Formula & Symmetry & Case & Method & Remark & Energy of formation [eV] \\
\hline
Nb2Ni2GeSi & P4mm & neutral Nb vacancy (next to 1 Ge, 4 Nb, 4 Ni and 4 Si), 24-atom cell, from the pure elements & SevenNet-0 (machine-learned potential) & - & 2.29 \\
Ca2Zn3Ga4Al & P-4m2 & neutral Zn_Ga (site 2 of 3), relative to the pure elements, supercell of 40 atoms & r²SCAN+SOC & doubtful: it includes the strain energy of another functional's geometry & 0.22 \\
HfTi6SiC4 & P-6m2 & neutral V_Ti (site 2 of 3), relative to the pure elements, supercell of 48 atoms & PET-MAD-S 1.6 (machine-learned potential) & - & 4.65 \\
Sc4Al3N7 & Cm & neutral V_Sc (site 2 of 4), relative to the pure elements, supercell of 42 atoms & r²SCAN+rVV10 & - & 9.60 \\
Sc10Ge3Te3 & P-62m & neutral V_Sc (next to 2 Ge, 10 Sc and 3 Te), relative to the pure elements, supercell of 32 atoms & vdW-DF3-opt2 & doubtful: it includes the strain energy of another functional's geometry & 1.66 \\
SrRh2Ga2 & I4/mmm & neutral N_i, relative to the pure elements, supercell of 25 atoms & HSE06 & doubtful: it includes the strain energy of another functional's geometry & 0.80 \\
IrNi5 & C2/m & neutral V_Ni (site 2 of 3), in the iridium-rich limit, using a cell of 36 atoms & PBEsol & - & 1.70 \\
Zr4O & R-3 & neutral Zr_i, in the zirconium-rich limit, using a cell of 30 atoms & PBEsol & - & 2.84 \\
ZrNi3Ge2 & P6_3/mmc & neutral Zr_Ni (7-fold site), relative to the pure elements, supercell of 36 atoms & PBEsol & - & 1.31 \\
Co4PdNi3 & C2/m & neutral Ni_Co (next to 9 Co and 3 Ni), relative to the pure elements, supercell of 32 atoms & PBEsol & - & -0.02 \\
PtPd4Cu4 & I4/mmm & neutral V_Cu, relative to the pure elements, supercell of 27 atoms & PBEsol & - & 1.61 \\
MoSi & P4/nmm & neutral V_Si, in the molybdenum-rich limit, using a cell of 32 atoms & r²SCAN+D3(BJ) & - & 2.46 \\